Simulation summary

[PBEsol] tetragonal C1 Hf2 O1 (I41/amd): bulk resistivity at room temperature = 17 uOhm cm